According to DFT (r2SCAN), an ultrathin sheet of ordered GaSe0.5S0.5 (biaxial strain ε_∥ = +2%) has an electron affinity of 4.1 eV.
According to DFT (r2SCAN), an ultrathin sheet of ordered W0.5Mo0.5SSe (+0.8% uniaxial strain along the shortest lattice vector) has an electron affinity of 4.2 eV.
At the DFT (LDA) level, a sheet of Mo3S4Se2 (remark: doubtful) shows an electron affinity of 4.4 eV.
According to DFT-PBE, an ultrathin sheet of SnPtS3Se (remark: doubtful) has an electron affinity of 5.0 eV.